r2SCAN run on MgCrSn4 (I4/mcm) finished: E_form = 0.0 eV/atom
r2SCAN run on In2Rh2La5 (Cmce, no. 64) finished: atomic volume = 30 Å3/atom
r2SCAN run on Zn2RuMgY4 (R-3m, no. 166) finished: theoretical band gap = 0.0 eV
r2SCAN run on Mg2ZrRh (P4mm) finished: unscreened intraband plasma energy = 3.62 eV, lowest of the three principal unscreened plasma energies = 3.05 eV, lowest plasmon energy = 13.10 eV, localized surface plasmon resonance quality factor −ε_1/ε_2 at 633 nm = 0.15, percentage of solar radiation absorbed by an opaque slab = 44 %, visible transmittance T_vis at a film thickness of 10 nm = 31 %
r2SCAN+U run on CrAlCdO4 (P4122, no. 91) finished: shortest Al–O bond length = 1.93 Å, shortest Cr–O bond length = 2.02 Å, shortest Cd–O bond length = 2.13 Å
r2SCAN shifted to the HSE06 gap run on AgZn3InS5 (P1) finished: long-wavelength refractive index = 2.35, ion-clamped dielectric constant = 5.52, 589 nm refractive index = 2.49, long-wavelength birefringence = 0.015, Δn(589 nm) = 0.014, direct-transition absorption onset at α = 1 × 10⁴ cm⁻¹ = 2.50 eV [experimental value: AgZn3InS5 (hexagonal): refractive index = 2.5 (at 532 nm, along c)]
r2SCAN run on In3Pd3Sr (P63/m, no. 176) finished: EFG V_zz (Sr) = 2.78 ×10²¹ V/m², Sr-site field-gradient asymmetry parameter = 0.00, Sr NQCC (absolute value) = 20.5 MHz, highest pure quadrupole resonance frequency of strontium = 3.42 MHz, EFG V_zz (Pd) = 9.91 ×10²¹ V/m², Pd-site field-gradient asymmetry parameter = 0.11
r2SCAN+U run on Np2RaF11 (Ibam, no. 72) finished: unsigned on-site spin magnetic moment (Np, w/ SOC) = 2.04 μB, net spin moment with SOC = 4.73 μB per formula unit